A 2D sheet of WSe2 (tungsten diselenide) (double layer, 180° relative rotation, Se facing a hollow of the other layer) was studied in HSE06@PBE, where its IP equals 5.26 eV. A 2D sheet of SnS2 (tin disulfide) (bilayer, parallel stacking, S over S) was studied in DFT-r2SCAN, where its IP equals 7.05 eV. A 2D sheet of Bi2SeTe2 (bilayer, one layer rotated by 180°, Te directly above Se) was studied in DFT-r2SCAN (remark: doubtful), where its IP equals 5.23 eV. Within HSE06@PBE, a 2D sheet of WSSe (bilayer, one layer rotated by 180°, S directly above Se) (remark: doubtful) is found to have an IP of 4.53 eV. A sheet of WS2 (two layers, parallel, S over a hollow) was studied in DFT-HSE06, where its IP equals 5.87 eV. A 2D sheet of HfS2 (hafnium disulfide) (bilayer, one layer rotated by 180°, S directly above Hf) was studied in HSE06@PBE, where its IP equals 6.88 eV. Within rev-vdW-DF2, a sheet of Ge2SbBiSe5 (two layers, turned 180°, Se over a deeper Se) (remark: doubtful) is found to have an IP of 5.26 eV. A sheet of MoS2 (two layers, parallel, S over a hollow) was studied in DFT (LDA) (remark: doubtful), where its IP equals 5.33 eV. Within PBE+D3(BJ), a 2D sheet of InSe (indium monoselenide) (double layer, 180° relative rotation, Se facing a hollow of the other layer) is found to have an IP of 5.60 eV. A sheet of SnBiSbTe4 (two layers, parallel, Te over a deeper Te) was studied in optB88-vdW (remark: doubtful), where its IP equals 5.18 eV. Within DFT-r2SCAN, a sheet of CdCl2 (two layers, turned 180°, Cl over Cl) is found to have an IP of 8.34 eV. A 2D sheet of In2SeS (double layer, 180° relative rotation, Se facing a hollow of the other layer) was studied in PBE+D3(BJ) (remark: doubtful), where its IP equals 6.02 eV.